Simulation summary

With r2SCAN+rVV10, we obtain for the (021) surface of monoclinic C2H4LiO5P (P2_1/c) (terminated by H over half a layer of H, LiO and 2 O, from the bulk band edges) a conduction band minimum below the vacuum level of 1.3 eV.
With DFT (r2SCAN), we obtain for the (10-10) surface of hexagonal Ho3Mn3Ga2Si (P-62m) (terminated by Ho over Ga and Mn) a mean surface energy γ of 1.63 J m-2 and a tensile surface stress averaged over both faces and all in-plane directions of 1.4 N/m.